TiCoGe (No. 189), +3.6% biaxial strain parallel to (0001), zero out-of-plane strain by DFT (PBEsol) (remark: doubtful: the average over energy may be far from the value at the Fermi level itself, and can even change the other way) => DOS within ~0.2 eV of E_F 0.844 states/eV per atom
Cs3RbNa2As2 (No. 156) by HSE06 hybrid DFT => heat of formation -0.37 eV per atom
NbW (No. 227) by DFT (PBEsol) => DOS within ~0.2 eV of E_F 0.617 states/eV per atom, Fermi velocity averaged over the Fermi surface 7.683 10⁵ m/s, Drude plasma energy ħω_p averaged over directions 8.169 eV, directionally averaged resistivity–mean free path product 6.644 10⁻¹⁶ Ω m², ΔE (vs. Cmmm phase) -18.53 meV per atom
Cu2HgSiS4 (No. 7), shear strain of +3% between the [001] and [010] directions by DFT (PBEsol) (remark: without LO-TO splitting) => highest optical phonon frequency at Γ 504 1/cm
Nb3S5Se (P3m1) by HSE06+D3(BJ) => mean atomic volume 18.4 Å³/atom
Sr2PtTeO6 (No. 12) by r2SCAN meta-GGA => mass density 7.098 g cm⁻³, mean NN distance 2.050 Å, unit-cell edge length a 10.86 Å, unit cell dimension b 5.390 Å, length of lattice vector c 5.001 Å, β angle of the conventional unit cell 108.3 deg
SrLi2Al3 (P6/mmm) by SG4 => mean atomic volume 20.1 Å³/atom
AgPbSeF (No. 129) by r2SCAN meta-GGA => computed band gap 1.53 eV
InAl2 (No. 139) by r2SCAN meta-GGA => ρλ figure of merit for c-axis transport 6.521 10⁻¹⁶ Ω m²
zinc tungsten oxide (ZnWO4) (No. 13), +2.4% strain along [001], no Poisson relaxation by DD-r2SCANH => computed band gap 5.04 eV
SnPbSe4O12 (P-1) by r2SCAN meta-GGA => mean high-frequency relative permittivity 3.695, directionally averaged long-wavelength refractive index 1.922
SrMg2Ti2O7 (No. 44), uniaxial [100] strain of -2% by MACE-MPA-0 (machine-learned potential) => E_strained − E_unstrained 2.525 meV per atom, uniaxial normal stress (compression negative) -3.375 GPa